Relaxed structures from a DFT study of Y on Au's site at the 1/2⟨110⟩ 60° dislocation in Au (Fm-3m)

They can include metastable forms and reference structures, such as a clean host or a free molecule. Learned potentials proposed many of the starting structures, and made any amorphous part.

The defect in the dipole's cell (Au629Y), relaxed in PBEsol with the first 429 atoms held:
630
Lattice="43.9403 0 -0.7218 1.2405 28.2963 0.7132 0 0 8.6613" pbc="T T T"
Au 36.045 0.956 -0.277
Au 20.598 1.246 -0.286
Au 27.482 3.318 -0.309
Au 32.586 3.256 -0.284
Au 22.343 3.484 -0.265
Au 42.462 10.467 -0.264
Au 44.093 12.923 -0.321
Au 37.706 3.279 -0.156
Au 29.203 5.614 -0.243
Au 34.266 5.583 -0.192
Au 24.117 5.735 -0.234
Au 30.933 7.942 -0.177
Au 25.957 8.037 -0.189
Au 40.888 8.031 -0.162
Au 37.557 10.347 -0.157
Au 39.202 12.779 -0.186
Au 40.848 15.215 -0.201
Au 42.473 17.647 -0.219
Au 41.219 1.049 -0.068
Au 39.33 5.637 -0.109
Au 35.922 7.942 -0.146
Au 42.842 3.41 -0.025
Au 3.418 10.666 0.269
Au 1.867 8.208 0.388
Au 1.799 15.387 0.369
Au 20.11 27.293 0.397
Au 40.818 26.998 0.543
Au 42.774 22.468 0.58
Au 0.494 5.775 0.713
Au 44.384 24.811 0.692
Au 2.457 1.239 0.805
Au 4.097 3.591 0.917
Au 7.662 1.351 1.085
Au 30.035 3.273 1.136
Au 18.012 1.334 1.193
Au 12.848 1.4 1.218
Au 35.143 3.259 1.212
Au 24.919 3.391 1.15
Au 19.751 3.582 1.217
Au 31.735 5.588 1.218
Au 26.666 5.664 1.198
Au 21.545 5.822 1.233
Au 5.761 5.899 1.224
Au 43.357 8.107 1.224
Au 40.011 10.398 1.245
Au 41.647 12.837 1.196
Au 43.294 15.285 1.17
Au 38.634 0.983 1.28
Au 9.334 3.659 1.262
Au 14.542 3.7 1.284
Au 36.798 5.597 1.295
Au 16.305 5.97 1.303
Au 33.429 7.931 1.283
Au 28.44 7.978 1.257
Au 38.409 7.977 1.301
Au 23.492 8.119 1.263
Au 18.646 8.322 1.307
Au 41.597 20.023 1.274
Au 43.805 1.14 1.448
Au 40.27 3.332 1.357
Au 41.872 5.698 1.374
Au 11.007 5.981 1.366
Au 9.122 8.33 1.445
Au 13.89 8.419 1.369
Au 20.42 10.669 1.357
Au 15.572 10.831 1.417
Au 10.721 10.801 1.496
Au 12.356 13.234 1.533
Au 17.24 13.196 1.471
Au 18.917 15.545 1.533
Au 4.005 22.616 1.545
Au 2.067 27.171 1.468
Au 5.866 10.718 1.619
Au 7.485 13.149 1.627
Au 9.132 15.587 1.625
Au 14.023 15.634 1.564
Au 10.79 18.008 1.618
Au 15.715 18.008 1.606
Au 7.477 20.34 1.625
Au 12.456 20.394 1.639
Au 9.081 22.722 1.625
Au 5.604 24.982 1.56
Au 7.237 27.334 1.633
Au 4.296 8.295 1.67
Au 4.246 15.476 1.737
Au 5.88 17.917 1.686
Au 2.531 20.204 1.712
Au 17.445 20.357 1.665
Au 14.144 22.739 1.703
Au 10.732 25.063 1.705
Au 0.971 10.565 1.813
Au 2.598 13.026 1.765
Au 0.98 17.745 1.847
Au 15.841 25.058 1.786
Au 12.407 27.382 1.825
Au 17.54 27.356 1.858
Au 41.772 24.726 1.986
Au 43.414 27.073 2.108
Au 1.488 3.501 2.22
Au 3.093 5.848 2.314
Au 5.052 1.319 2.366
Au 36.045 0.956 2.61
Au 20.598 1.246 2.601
Au 10.262 1.38 2.627
Au 27.482 3.318 2.578
Au 32.586 3.256 2.603
Au 22.343 3.484 2.622
Au 6.723 3.623 2.591
Au 29.203 5.614 2.644
Au 42.462 10.467 2.623
Au 44.093 12.923 2.566
Au 44.024 20.101 2.555
Au 15.429 1.388 2.66
Au 37.706 3.279 2.731
Au 11.938 3.695 2.737
Au 17.148 3.66 2.698
Au 34.266 5.583 2.695
Au 24.117 5.735 2.653
Au 18.942 5.908 2.709
Au 30.933 7.942 2.711
Au 35.922 7.942 2.741
Au 25.957 8.037 2.698
Au 40.888 8.031 2.725
Au 21.054 8.219 2.725
Au 37.557 10.347 2.73
Au 39.202 12.779 2.701
Au 40.848 15.215 2.687
Au 42.473 17.647 2.668
Au 41.219 1.049 2.819
Au 39.33 5.637 2.779
Au 8.383 5.939 2.796
Au 13.651 5.997 2.784
Au 11.514 8.386 2.846
Au 16.263 8.397 2.781
Au 22.843 10.556 2.78
Au 17.998 10.77 2.828
Au 42.842 3.41 2.863
Au 13.146 10.839 2.897
Au 19.678 13.114 2.891
Au 14.798 13.238 2.943
Au 1.439 22.538 2.922
Au 3.031 24.902 2.941
Au 6.713 8.3 2.967
Au 8.297 10.752 2.992
Au 9.92 13.196 3.019
Au 11.576 15.624 3.033
Au 16.472 15.608 2.99
Au 18.173 17.963 3.049
Au 6.548 22.679 3.028
Au 4.653 27.264 2.984
Au 5.044 13.1 3.134
Au 6.69 15.538 3.118
Au 8.333 17.971 3.086
Au 13.252 18.023 3.052
Au 4.998 20.283 3.091
Au 9.963 20.378 3.069
Au 14.952 20.387 3.098
Au 11.613 22.74 3.112
Au 8.168 25.039 3.072
Au 3.418 10.666 3.156
Au 3.428 17.845 3.199
Au 16.676 22.719 3.165
Au 18.393 25.019 3.232
Au 13.289 25.069 3.204
Au 9.827 27.364 3.191
Au 1.867 8.208 3.275
Au 1.799 15.387 3.256
Au 20.11 27.293 3.284
Au 14.975 27.384 3.3
Au 40.818 26.998 3.43
Au 42.774 22.468 3.467
Au 0.494 5.775 3.6
Au 44.384 24.811 3.579
Au 2.457 1.239 3.692
Au 4.097 3.591 3.804
Au 7.662 1.351 3.972
Au 30.035 3.273 4.023
Au 24.919 3.391 4.037
Au 18.012 1.334 4.08
Au 12.848 1.4 4.105
Au 35.143 3.259 4.099
Au 19.751 3.582 4.104
Au 9.334 3.659 4.149
Au 31.735 5.588 4.105
Au 26.666 5.664 4.085
Au 21.545 5.822 4.12
Au 5.761 5.899 4.111
Au 28.44 7.978 4.144
Au 43.357 8.107 4.111
Au 40.011 10.398 4.132
Au 41.647 12.837 4.083
Au 43.294 15.285 4.057
Au 38.634 0.983 4.167
Au 40.27 3.332 4.244
Au 14.542 3.7 4.171
Au 36.798 5.597 4.182
Au 16.305 5.97 4.191
Au 33.429 7.931 4.17
Au 38.409 7.977 4.188
Au 23.492 8.119 4.15
Au 18.646 8.322 4.194
Au 20.42 10.669 4.245
Au 41.597 20.023 4.161
Au 43.805 1.14 4.335
Au 41.872 5.698 4.261
Au 11.007 5.981 4.253
Au 9.122 8.33 4.332
Au 13.89 8.419 4.257
Au 15.572 10.831 4.304
Au 10.721 10.801 4.383
Au 12.356 13.234 4.42
Au 17.24 13.196 4.358
Au 18.917 15.545 4.42
Au 4.005 22.616 4.433
Au 5.604 24.982 4.447
Au 2.067 27.171 4.355
Au 5.866 10.718 4.506
Au 7.485 13.149 4.514
Au 9.132 15.587 4.512
Au 14.023 15.634 4.451
Au 10.79 18.008 4.505
Au 15.715 18.008 4.493
Au 7.477 20.34 4.512
Au 12.456 20.394 4.526
Au 9.081 22.722 4.512
Au 7.237 27.334 4.52
Au 4.296 8.295 4.557
Au 4.246 15.476 4.624
Au 5.88 17.917 4.573
Au 2.531 20.204 4.599
Au 17.445 20.357 4.552
Au 14.144 22.739 4.59
Au 10.732 25.063 4.592
Au 0.971 10.565 4.7
Au 2.598 13.026 4.652
Au 0.98 17.745 4.734
Au 15.841 25.058 4.673
Au 12.407 27.382 4.712
Au 17.54 27.356 4.746
Au 41.772 24.726 4.873
Au 43.414 27.073 4.996
Au 1.488 3.501 5.107
Au 3.093 5.848 5.201
Au 5.052 1.319 5.253
Au 44.024 20.101 5.442
Au 36.045 0.956 5.497
Au 20.598 1.246 5.488
Au 10.262 1.38 5.514
Au 15.429 1.388 5.547
Au 27.482 3.318 5.465
Au 32.586 3.256 5.49
Au 22.343 3.484 5.51
Au 6.723 3.623 5.478
Au 29.203 5.614 5.531
Au 24.117 5.735 5.54
Au 42.462 10.467 5.51
Au 44.093 12.923 5.453
Au 37.706 3.279 5.618
Au 11.938 3.695 5.624
Au 17.148 3.66 5.586
Au 34.266 5.583 5.582
Au 18.942 5.908 5.596
Au 30.933 7.942 5.598
Au 35.922 7.942 5.628
Au 25.957 8.037 5.586
Au 40.888 8.031 5.612
Au 21.054 8.219 5.612
Au 37.557 10.347 5.617
Au 39.202 12.779 5.588
Au 40.848 15.215 5.574
Au 42.473 17.647 5.555
Au 41.219 1.049 5.706
Au 39.33 5.637 5.666
Au 8.383 5.94 5.683
Au 13.651 5.997 5.671
Au 11.514 8.386 5.733
Au 16.263 8.397 5.668
Au 22.843 10.556 5.667
Au 17.998 10.77 5.715
Au 42.842 3.41 5.75
Au 13.145 10.839 5.784
Au 19.678 13.114 5.778
Au 14.798 13.238 5.83
Au 1.439 22.538 5.809
Au 3.031 24.902 5.828
Au 6.713 8.3 5.855
Au 8.297 10.752 5.879
Au 9.92 13.196 5.906
Au 11.576 15.624 5.92
Au 16.472 15.608 5.877
Au 13.252 18.023 5.939
Au 18.173 17.963 5.936
Au 6.548 22.679 5.916
Au 4.653 27.264 5.871
Au 3.418 10.666 6.043
Au 5.044 13.1 6.021
Au 6.69 15.538 6.005
Au 8.333 17.971 5.973
Au 4.998 20.283 5.978
Au 9.963 20.378 5.956
Au 14.952 20.387 5.985
Au 11.613 22.74 5.999
Au 8.168 25.039 5.959
Au 1.799 15.387 6.143
Au 3.428 17.845 6.086
Au 16.676 22.719 6.052
Au 18.393 25.019 6.119
Au 13.289 25.069 6.091
Au 9.827 27.364 6.078
Au 1.867 8.208 6.162
Au 20.11 27.293 6.171
Au 14.975 27.384 6.187
Au 40.818 26.998 6.317
Au 42.774 22.468 6.354
Au 0.494 5.775 6.487
Au 44.384 24.811 6.466
Au 2.457 1.239 6.579
Au 4.097 3.591 6.692
Au 7.662 1.351 6.859
Au 30.035 3.273 6.91
Au 24.919 3.391 6.925
Au 43.294 15.285 6.944
Au 18.012 1.334 6.968
Au 12.848 1.4 6.992
Au 35.143 3.259 6.987
Au 19.751 3.582 6.991
Au 9.334 3.659 7.037
Au 31.735 5.588 6.992
Au 26.666 5.664 6.973
Au 21.545 5.822 7.007
Au 5.761 5.899 6.998
Au 28.44 7.978 7.031
Au 23.492 8.119 7.038
Au 43.357 8.107 6.999
Au 40.011 10.398 7.019
Au 41.647 12.837 6.971
Au 41.597 20.023 7.048
Au 38.634 0.983 7.053
Au 40.27 3.332 7.131
Au 14.542 3.7 7.058
Au 36.798 5.597 7.069
Au 41.872 5.698 7.149
Au 11.007 5.981 7.14
Au 16.305 5.97 7.078
Au 33.429 7.931 7.057
Au 38.409 7.977 7.075
Au 18.646 8.322 7.081
Au 13.89 8.419 7.144
Au 20.42 10.669 7.131
Au 43.805 1.14 7.223
Au 9.122 8.33 7.219
Au 15.572 10.831 7.191
Au 17.24 13.196 7.245
Au 2.067 27.171 7.242
Au 10.721 10.801 7.27
Au 12.356 13.234 7.307
Au 18.917 15.545 7.307
Au 14.023 15.634 7.338
Au 4.005 22.616 7.32
Au 5.604 24.982 7.334
Au 4.296 8.295 7.444
Au 5.866 10.718 7.393
Au 7.485 13.149 7.402
Au 9.132 15.587 7.399
Au 10.79 18.008 7.392
Au 15.715 18.008 7.38
Au 7.477 20.34 7.399
Au 12.456 20.394 7.413
Au 17.445 20.357 7.439
Au 9.081 22.722 7.399
Au 7.237 27.334 7.407
Au 2.598 13.026 7.539
Au 4.246 15.476 7.511
Au 5.88 17.917 7.461
Au 2.531 20.204 7.486
Au 14.144 22.739 7.477
Au 10.732 25.063 7.479
Au 0.971 10.565 7.586
Au 0.98 17.745 7.621
Au 15.841 25.058 7.56
Au 12.407 27.382 7.599
Au 17.54 27.356 7.633
Au 41.772 24.726 7.76
Au 43.414 27.073 7.883
Au 1.488 3.502 7.994
Au 5.052 1.319 8.14
Au 3.093 5.848 8.088
Au 44.024 20.101 8.33
Au 10.262 1.38 8.401
Au 15.429 1.388 8.434
Au 6.723 3.623 8.365
Au 11.938 3.695 8.511
Au 17.148 3.66 8.472
Au 18.942 5.908 8.483
Au 21.054 8.219 8.499
Au 8.383 5.939 8.569
Au 13.651 5.997 8.558
Au 11.514 8.386 8.62
Au 16.263 8.397 8.555
Au 22.843 10.556 8.554
Au 17.998 10.77 8.602
Au 6.713 8.3 8.741
Au 13.146 10.839 8.671
Au 19.678 13.114 8.665
Au 14.798 13.238 8.717
Au 1.439 22.538 8.695
Au 3.031 24.902 8.715
Au 8.297 10.752 8.766
Au 9.92 13.196 8.793
Au 11.576 15.624 8.807
Au 16.472 15.608 8.764
Au 13.252 18.023 8.826
Au 18.173 17.963 8.823
Au 9.963 20.378 8.843
Au 6.548 22.679 8.802
Au 8.168 25.039 8.846
Au 4.653 27.264 8.757
Au 5.044 13.1 8.908
Au 6.69 15.538 8.892
Au 8.333 17.971 8.86
Au 4.998 20.283 8.865
Au 14.952 20.387 8.872
Au 11.613 22.74 8.886
Au 16.676 22.719 8.939
Au 3.428 17.845 8.973
Au 18.393 25.019 9.006
Au 13.289 25.069 8.977
Au 9.827 27.364 8.965
Au 14.975 27.384 9.074
Au 30.903 0.947 -0.38
Au 25.754 1.057 -0.358
Au 32.637 10.302 -0.127
Au 27.718 10.374 -0.126
Au 29.419 12.724 -0.066
Au 34.318 12.691 -0.104
Au 35.973 15.117 -0.089
Au 37.602 17.561 -0.065
Au 24.536 12.879 -0.036
Au 31.093 15.086 -0.017
Au 26.211 15.208 0.032
Au 32.746 17.48 0.03
Au 39.196 20.025 -0.038
Au 21.354 15.447 0.072
Au 27.899 17.576 0.099
Au 23.046 17.781 0.142
Au 34.426 19.921 0.07
Y 29.657 20.009 0.14
Au 32.076 22.279 0.147
Au 37.473 22.381 0.108
Au 24.814 20.114 0.203
Au 19.923 20.304 0.226
Au 26.992 22.398 0.212
Au 33.913 24.598 0.176
Au 28.71 24.722 0.237
Au 21.761 22.607 0.272
Au 39.138 24.698 0.307
Au 23.529 24.854 0.303
Au 35.609 26.933 0.282
Au 30.445 26.961 0.265
Au 25.262 27.101 0.329
Au 33.472 0.943 1.09
Au 28.334 0.987 1.065
Au 23.174 1.146 1.119
Au 30.173 10.321 1.317
Au 35.101 10.31 1.308
Au 25.275 10.45 1.325
Au 36.761 12.729 1.305
Au 38.409 15.165 1.304
Au 40.029 17.597 1.312
Au 31.868 12.685 1.361
Au 26.977 12.791 1.393
Au 22.109 13.003 1.426
Au 33.535 15.078 1.393
Au 35.179 17.506 1.429
Au 28.654 15.135 1.453
Au 23.785 15.331 1.497
Au 30.33 17.483 1.527
Au 36.807 19.985 1.47
Au 34.827 22.327 1.546
Au 25.468 17.658 1.566
Au 20.615 17.884 1.597
Au 32.093 19.866 1.597
Au 31.343 24.655 1.642
Au 36.524 24.652 1.64
Au 27.195 19.997 1.653
Au 22.379 20.221 1.661
Au 40.104 22.427 1.664
Au 24.336 22.514 1.688
Au 29.538 22.463 1.694
Au 19.211 22.678 1.725
Au 26.113 24.761 1.703
Au 33.038 26.93 1.696
Au 27.843 27.032 1.735
Au 20.952 24.951 1.774
Au 38.204 26.966 1.82
Au 22.683 27.199 1.807
Au 30.906 0.947 2.506
Au 25.749 1.069 2.523
Au 32.638 10.295 2.757
Au 27.718 10.373 2.762
Au 29.418 12.72 2.823
Au 34.317 12.689 2.782
Au 35.974 15.113 2.797
Au 37.604 17.559 2.821
Au 39.207 20.024 2.839
Au 24.542 12.891 2.851
Au 31.1 15.053 2.882
Au 26.222 15.229 2.92
Au 32.764 17.45 2.927
Au 21.354 15.447 2.959
Au 27.905 17.578 2.988
Au 23.046 17.779 3.029
Au 34.472 19.916 2.983
Au 29.651 19.977 3.032
Au 32.211 22.336 3.032
Au 37.479 22.382 2.993
Au 24.779 20.118 3.112
Au 19.91 20.302 3.105
Au 26.908 22.446 3.103
Au 33.933 24.627 3.063
Au 28.681 24.757 3.149
Au 30.449 26.962 3.15
Au 21.754 22.607 3.159
Au 39.144 24.698 3.195
Au 23.523 24.858 3.186
Au 35.611 26.94 3.169
Au 25.256 27.106 3.213
Au 33.471 0.943 3.978
Au 28.338 0.985 3.952
Au 23.175 1.147 4.008
Au 30.172 10.319 4.205
Au 35.101 10.308 4.196
Au 25.274 10.453 4.211
Au 36.761 12.727 4.192
Au 38.409 15.165 4.191
Au 40.031 17.598 4.199
Au 31.873 12.66 4.253
Au 26.977 12.797 4.28
Au 22.11 13.003 4.313
Au 28.658 15.148 4.341
Au 33.541 15.065 4.286
Au 35.189 17.496 4.318
Au 23.788 15.334 4.383
Au 30.333 17.51 4.395
Au 32.051 19.9 4.437
Au 36.852 19.982 4.36
Au 34.851 22.343 4.437
Au 25.476 17.672 4.452
Au 20.614 17.881 4.485
Au 27.231 20.032 4.504
Au 22.336 20.219 4.549
Au 29.529 22.415 4.516
Au 31.321 24.646 4.529
Au 36.537 24.66 4.528
Au 40.108 22.425 4.552
Au 24.317 22.524 4.579
Au 19.207 22.675 4.613
Au 26.096 24.777 4.598
Au 33.031 26.927 4.586
Au 27.823 27.07 4.623
Au 20.951 24.95 4.662
Au 38.208 26.969 4.707
Au 22.683 27.199 4.697
Au 30.906 0.946 5.395
Au 25.75 1.064 5.423
Au 27.717 10.374 5.649
Au 32.639 10.291 5.652
Au 29.418 12.724 5.709
Au 34.319 12.687 5.672
Au 24.543 12.891 5.737
Au 31.098 15.071 5.75
Au 35.976 15.112 5.688
Au 37.606 17.56 5.711
Au 39.209 20.027 5.746
Au 26.222 15.231 5.805
Au 21.354 15.446 5.846
Au 32.761 17.464 5.797
Au 34.467 19.917 5.816
Au 27.904 17.581 5.866
Au 23.044 17.778 5.916
Au 29.647 19.979 5.915
Au 32.209 22.339 5.911
Au 37.479 22.383 5.882
Au 24.772 20.114 5.952
Au 19.911 20.303 6.008
Au 26.905 22.447 5.987
Au 21.756 22.607 6.047
Au 33.935 24.627 5.951
Au 28.677 24.767 5.986
Au 30.45 26.961 6.041
Au 39.142 24.699 6.083
Au 23.525 24.856 6.081
Au 35.613 26.939 6.056
Au 25.258 27.101 6.107
Au 28.334 0.986 6.839
Au 33.473 0.942 6.866
Au 23.176 1.144 6.895
Au 30.173 10.321 7.092
Au 35.102 10.309 7.083
Au 25.275 10.451 7.097
Au 31.868 12.687 7.137
Au 36.762 12.728 7.08
Au 38.409 15.165 7.079
Au 40.03 17.597 7.087
Au 26.976 12.795 7.165
Au 22.109 13.002 7.199
Au 28.654 15.142 7.228
Au 33.535 15.079 7.172
Au 35.179 17.508 7.206
Au 36.806 19.986 7.25
Au 23.785 15.329 7.27
Au 30.327 17.503 7.269
Au 25.466 17.657 7.34
Au 32.089 19.883 7.279
Au 34.831 22.329 7.326
Au 29.535 22.473 7.336
Au 20.614 17.884 7.374
Au 27.187 19.995 7.353
Au 22.379 20.221 7.439
Au 40.103 22.425 7.439
Au 31.343 24.654 7.418
Au 36.524 24.653 7.416
Au 24.337 22.512 7.471
Au 19.212 22.678 7.501
Au 26.114 24.755 7.498
Au 20.953 24.951 7.549
Au 33.039 26.928 7.477
Au 27.842 27.031 7.515
Au 38.204 26.967 7.595
Au 22.683 27.198 7.583
